Relaxed structures from a DFT study of Zr(NEtMe)4 adsorbed on fluorinated bixbyite In2O3(111), with 3.4 bridging F per nm²

They can include metastable forms and reference structures, such as a clean host or a free molecule. Learned potentials proposed many of the starting structures, and made any amorphous part.

A slab (C12F12H32In48N4O66Zr), relaxed in r2SCAN+rVV10 with the first 43 atoms held:
175
Lattice="14.3236 0 0 -7.1618 12.4046 0 0 0 33" pbc="T T F"
F 4.151 0.143 5.001
F 12.12 3.526 5
F 5.206 8.733 5
F -0.077 6.39 5.285
F 1.662 9.144 5.285
F -1.592 9.274 5.285
O 3.451 6.006 5.653
O -3.689 6.41 5.653
O 0.231 12.391 5.653
O 8.844 3.03 5.839
O 5.36 3.228 5.839
O 7.274 6.145 5.839
O 10.521 0.148 5.889
O 2.026 3.216 5.889
O 8.93 9.039 5.889
In -1.907 5.341 6.19
In 3.485 8.084 6.189
In -1.586 11.382 6.19
In 3.672 1.929 6.34
In 7.034 1.99 6.258
In 10.812 2.217 6.339
In 9.079 5.097 6.258
In 5.365 5.315 6.258
In 6.994 8.256 6.339
In -0.003 8.269 6.433
In 1.715 5.209 6.535
In -3.512 8.311 6.535
In 1.789 11.287 6.535
In 0.351 2.24 6.654
In -5.401 10.977 6.654
In 5.042 11.591 6.654
O 1.878 0.639 6.799
O 12.827 1.309 6.797
O 6.772 10.455 6.797
O -0.246 4.362 7.107
O 3.502 10.012 7.106
O -3.265 10.432 7.107
O 5.278 0.785 7.202
O 11.001 4.179 7.202
O 5.2 7.438 7.201
O -1.668 7.31 7.318
O 1.661 7.307 7.317
O -0.001 10.191 7.318
O 7.323 2.307 8.314
O 5.504 4.971 8.338
O 8.735 5.265 8.353
O 10.541 1.861 8.53
O 3.479 2.337 8.534
O 7.463 8.207 8.595
O 1.948 4.87 8.685
O 1.967 11.664 8.689
O 0.301 2.007 8.83
O -3.919 8.275 8.755
O -5.552 11.116 8.833
O 5.217 11.651 8.816
In 12.532 1.352 9.122
In 6.837 10.199 9.089
In 2.061 0.847 9.158
In 5.411 1.325 9.188
In 10.491 4.059 9.202
In 5.611 7.061 9.224
In 0.016 4.137 9.301
In -3.549 10.318 9.343
In 3.521 10.315 9.322
In 8.741 1.228 9.437
In 3.842 4.227 9.432
In 7.192 4.18 9.4
In 0.27 10.533 9.444
In 1.802 6.913 9.451
In -2.068 7.394 9.49
In 8.909 6.988 9.62
O -0.317 6.233 9.771
O 1.866 8.996 9.799
O -1.581 9.531 9.831
O -1.925 3.4 9.894
O 5.147 9.038 9.892
O -3.247 12.368 9.925
O 6.869 0.13 10.084
O 3.805 6.39 10.089
O 10.802 5.917 10.191
O 5.618 3.071 10.357
O 8.898 3.375 10.417
O 7.062 6.076 10.515
O 7.056 10.565 11.194
O 1.676 0.916 11.315
O 12.652 0.954 11.251
O 9.132 0.889 11.439
O 3.315 4.015 11.418
O 0.288 3.89 11.471
O -3.926 10.207 11.55
O 3.567 10.661 11.521
O 0.492 10.436 11.614
O 1.547 6.838 11.685
O 9.1 7.471 11.745
O -1.916 7.587 11.767
In -1.657 3.021 12.034
In -0.316 6.04 11.967
In 5.229 9.412 12.04
In 1.939 9.003 12.055
In -1.472 9.604 12.054
In -3.602 12.295 12.078
In 14.291 0.025 12.165
In 8.557 9.433 12.196
In 7.325 0.062 12.28
In 3.476 6.008 12.26
In 10.833 0.17 12.409
In 1.906 2.872 12.41
In 5.209 3.144 12.409
In -3.577 6.245 12.363
In 8.997 2.895 12.464
In 7.212 6.31 12.682
O 3.703 8.107 12.726
O -1.916 4.97 12.754
O 5.377 5.204 12.816
O -1.733 11.552 12.767
O 7.044 2.136 12.887
O 6.835 8.423 12.918
O 3.69 1.784 12.996
O 10.944 2.23 12.975
O 9.015 4.955 13.082
F 0.044 1.884 13.338
F 0.143 8.547 13.305
F 5.467 11.562 13.333
F -5.727 11.331 13.364
F 2.182 4.673 13.634
F 1.938 12.052 13.673
H -3.818 8.923 13.94
H -1.711 7.88 14.485
H 9.004 8.132 14.509
N -3.583 6.902 14.584
H 4.897 7.53 14.558
H -1.636 6.152 14.717
C -4.238 8.213 14.677
H 11.844 2.875 15.05
H 7.303 3.952 14.959
H 5.709 4.634 15.033
N 7.285 6.083 15.001
C -2.175 7.048 15.029
H 7.594 1.832 15.204
Zr 9.322 5.305 15.326
H 10.039 1.324 15.425
H 11.627 4.577 15.352
C 6.725 4.784 15.399
H 7.125 8.098 15.536
C 5.146 7.292 15.591
N 9.894 3.388 15.679
C 11.336 3.576 15.718
H -4.105 8.682 15.655
C 6.646 7.15 15.791
H 4.606 6.389 15.882
C 9.558 2.039 16.107
C 8.076 1.736 16.18
H 4.776 8.109 16.215
H 7.94 0.704 16.506
H 6.733 4.676 16.492
C -1.969 7.263 16.522
H 11.738 3.474 16.737
H -0.898 7.336 16.72
H 7.568 2.387 16.894
H 6.843 6.948 16.852
H -2.428 8.186 16.878
H 10.014 1.868 17.096
H -2.378 6.434 17.103
H 8.966 7.886 17.083
N 9.364 5.829 17.35
C 9.189 7.172 17.875
H 10.019 3.974 18.047
H -4.224 7.514 18.389
C 9.618 4.903 18.452
H 8.368 7.24 18.599
H 7.619 4.097 18.67
H 10.392 5.329 19.111
C 8.385 4.57 19.289
H 7.947 5.455 19.751
H 8.647 3.875 20.09

A slab (C12F12H32In48N4O66Zr), relaxed in r2SCAN+rVV10 with the first 43 atoms held:
175
Lattice="14.3236 0 0 -7.1618 12.4046 0 0 0 33" pbc="T T F"
F 4.151 0.143 5.001
F 12.12 3.526 5
F 5.206 8.733 5
F -0.077 6.39 5.285
F 1.662 9.144 5.285
F -1.592 9.274 5.285
O 3.451 6.006 5.653
O -3.689 6.41 5.653
O 0.231 12.391 5.653
O 8.844 3.03 5.839
O 5.36 3.228 5.839
O 7.274 6.145 5.839
O 10.521 0.148 5.889
O 2.026 3.216 5.889
O 8.93 9.039 5.889
In -1.907 5.341 6.19
In 3.485 8.084 6.189
In -1.586 11.382 6.19
In 3.672 1.929 6.34
In 7.034 1.99 6.258
In 10.812 2.217 6.339
In 9.079 5.097 6.258
In 5.365 5.315 6.258
In 6.994 8.256 6.339
In -0.003 8.269 6.433
In 1.715 5.209 6.535
In -3.512 8.311 6.535
In 1.789 11.287 6.535
In 0.351 2.24 6.654
In -5.401 10.977 6.654
In 5.042 11.591 6.654
O 1.878 0.639 6.799
O 12.827 1.309 6.797
O 6.772 10.455 6.797
O -0.246 4.362 7.107
O 3.502 10.012 7.106
O -3.265 10.432 7.107
O 5.278 0.785 7.202
O 11.001 4.179 7.202
O 5.2 7.438 7.201
O -1.668 7.31 7.318
O 1.661 7.307 7.317
O -0.001 10.191 7.318
O 7.313 2.266 8.312
O 5.482 4.956 8.329
O 8.752 5.255 8.349
O 10.564 1.837 8.51
O 3.485 2.363 8.519
O 7.465 8.218 8.558
O 1.91 4.891 8.722
O -3.908 8.279 8.719
O 1.964 11.619 8.697
O 0.298 2.044 8.831
O -5.556 11.125 8.826
O 5.26 11.648 8.826
In 2.056 0.871 9.108
In 12.548 1.353 9.12
In 6.878 10.189 9.136
In 5.429 1.303 9.197
In 10.507 4.068 9.208
In 5.582 7.077 9.201
In -3.558 10.317 9.331
In 3.563 10.332 9.3
In 8.764 1.186 9.405
In -0.01 4.178 9.367
In 3.832 4.235 9.432
In 7.191 4.151 9.364
In -2.06 7.354 9.438
In 1.747 6.915 9.507
In 0.234 10.447 9.495
In 8.914 7.008 9.56
O 1.876 9.024 9.781
O -1.923 3.385 9.905
O -0.345 6.272 9.94
O 5.177 9.047 9.921
O -1.621 9.418 9.944
O -3.269 12.382 9.854
O 6.892 0.032 10.047
O 3.781 6.426 10.091
O 10.842 5.957 10.19
O 8.907 3.29 10.329
O 5.632 3.05 10.371
O 7.03 6.072 10.388
O 12.643 0.937 11.264
O 1.648 0.974 11.253
O 7.156 10.484 11.277
O 9.13 0.818 11.414
O 3.356 4.064 11.423
O -3.919 10.268 11.497
O 3.612 10.653 11.502
O 0.272 3.93 11.562
O 9.107 7.48 11.633
O 1.552 6.949 11.764
O 0.369 10.214 11.855
In 3.464 0.003 12.005
In 2.106 9.07 11.957
In 14.311 0 12.139
In -1.702 2.996 12.058
In 5.348 9.409 12.084
In 7.342 0.01 12.243
In -1.827 9.744 12.19
In -0.287 6.033 12.315
In 3.532 6.055 12.268
In 10.836 0.161 12.43
In 1.911 2.928 12.403
In 8.933 2.864 12.4
In 5.236 3.153 12.442
In 10.584 6.139 12.418
In 8.72 9.371 12.431
In 7.238 6.284 12.472
O -1.873 7.673 12.538
O -1.791 11.8 12.512
O -2.052 4.928 12.656
O 8.805 4.915 12.756
O 3.8 8.137 12.762
O 7.031 2.074 12.867
O 5.449 5.229 12.883
O 3.638 1.857 13.018
O 10.875 2.213 13.003
O 6.909 8.326 12.995
F 0.037 1.829 13.316
F -5.632 11.439 13.34
F 5.487 11.491 13.311
F 2.3 4.751 13.615
F 1.979 11.945 13.648
H 0.281 8.579 13.846
F -4.022 8.818 13.864
H -0.098 3.942 14.415
H 8.625 7.42 14.423
H 1.681 7.625 14.376
H 0.214 10.382 14.419
N -0.208 6.64 14.534
H -3.076 11.672 14.536
C 0.625 7.848 14.586
N 10.457 6.398 14.71
H -0.788 11.779 14.72
H 10.156 4.302 14.751
Zr -2.174 7.834 14.835
N -1.829 9.976 14.847
H -2.521 4.803 15.047
H 8.492 5.818 15.144
C 9.085 6.741 15.141
C -0.584 10.754 15.058
C 10.767 5.063 15.246
C -2.936 10.857 15.255
H 1.486 5.74 15.358
H -3.876 10.324 15.364
C -0.027 4.271 15.451
C 0.407 5.72 15.527
H 0.596 8.32 15.577
H 0.724 3.644 15.935
H -0.983 4.06 15.929
H -2.706 11.338 16.211
H 10.57 5.011 16.319
H 0.238 6.125 16.53
C 8.997 7.405 16.507
H 9.473 8.387 16.498
C -0.055 10.835 16.483
H 0.862 11.428 16.476
H 7.949 7.543 16.781
N -2.043 7.661 16.924
H 0.177 9.85 16.885
H -1.828 5.563 17.017
H -0.758 11.317 17.164
H 9.476 6.804 17.281
H -2.353 9.684 17.308
C -1.948 6.419 17.671
C -2.33 8.748 17.859
H -2.852 6.251 18.28
H -3.342 8.605 18.276
H -1.098 6.418 18.363
H -0.321 8.849 18.702
C -1.36 8.883 19.034
H -1.523 9.84 19.534
H -1.502 8.099 19.777

The free adsorbate (C12H32N4Zr), relaxed in r2SCAN+rVV10:
49
C12H32N4Zr
Zr 0.159 -0.105 -0.143
C -3.635 1.459 -0.015
C -3.005 0.068 0.018
N -1.797 -0.053 -0.778
C -2.045 -0.074 -2.207
H -2.928 2.201 0.363
H -3.922 1.749 -1.027
H -4.533 1.494 0.606
H -3.746 -0.675 -0.319
H -2.759 -0.181 1.054
H -1.104 -0.185 -2.756
H -2.693 -0.917 -2.492
H -2.519 0.846 -2.576
C -0.877 -0.253 3.936
C 0.32 -0.248 2.987
N 0.143 0.577 1.806
C 0.11 1.996 2.097
H -1.774 -0.598 3.418
H -1.077 0.742 4.335
H -0.691 -0.917 4.783
H 1.215 0.08 3.544
H 0.515 -1.276 2.662
H 0.087 2.576 1.169
H 1.001 2.318 2.658
H -0.772 2.292 2.681
C -0.788 -3.421 -1.166
C 0.588 -3.349 -0.531
N 0.954 -1.999 -0.175
C 2.293 -1.913 0.377
H -1.55 -3.021 -0.494
H -1.046 -4.453 -1.408
H -0.819 -2.837 -2.088
H 0.619 -3.996 0.362
H 1.335 -3.766 -1.227
H 2.535 -0.877 0.664
H 3.063 -2.231 -0.34
H 2.409 -2.523 1.286
C 3.671 1.749 -1.498
C 2.516 0.899 -2.024
N 1.243 1.154 -1.378
C 0.682 2.451 -1.699
H 4.605 1.482 -1.997
H 3.797 1.598 -0.423
H 3.496 2.812 -1.67
H 2.765 -0.16 -1.892
H 2.421 1.059 -3.111
H 0.629 2.607 -2.787
H 1.25 3.291 -1.274
H -0.342 2.528 -1.315
